First-principles data

1. zinc-blende ZnSe, Fe_i, net charge: +1, number of unpaired electrons: 3: PBEsol d(Fe–Se) for the 4th–6th nearest Se atoms 2.87 Å, Fe–Se stretching force constant for the 4th to 6th nearest Se atoms 0.5 eV/Å²